Q: What does r2SCAN+U shifted to the HSE06 gap give for monoclinic CaMn4O13Sr6 (space group P21, No. 4)?
A: The long-wavelength refractive index is 2.00, the high-frequency relative permittivity is 4.01, the n(589 nm) is 2.06, the long-wavelength refractive-index anisotropy is 0.103, the birefringence Δn at 589 nm is 0.109 and the Abbe's number is 23.